First-principles data

pyrochlore In2Si2O7, 300 K; r2SCAN; force from third-order IFCs as % of that from second-order IFCs at classical thermal displacements 10; four-phonon percentage of the total scattering rate of heat-carrying phonons 9; percentage of lattice thermal conductivity from wave-like tunnelling 24